{"compound": "tetragonal Ru2Al3", "space_group": "No. 139", "system": "substrate-free layer, 0.65 nm thick, parallel to the (110) plane, 3-layer slab", "method": "PBEsol on rescaled r2SCAN geometries", "density of states at the Fermi level [states/(eV atom)]": 0.577}
{"compound": "cubic titanium mononitride", "space_group": "No. 225", "system": "Ru randomly substituted for Ti, concentration 6% on the titanium sublattice, 2.9 per 100 sites overall", "method": "LDA on PBEsol geometries", "density of states at the Fermi level [states/(eV atom)]": 0.42}